{"formula": "Cd8Te3Se4S", "sg": "P3m1", "xc": "Stillinger-Weber (force field)", "Debye temperature from elastic constants [K]": 229.8}
{"formula": "Hf3TaNi2", "sg": "Fmm2", "xc": "DFT (PBEsol)", "Debye temperature from elastic constants [K]": 222.4}